DFT results

With r2SCAN+rVV10, we obtain for one Al atom on free-standing monolayer 1T-ZrS2 with two S vacancies, one in each face and as close as they can be (at the transition state for passing through) a nearest-neighbor Al–S distance of 2.57 angstrom.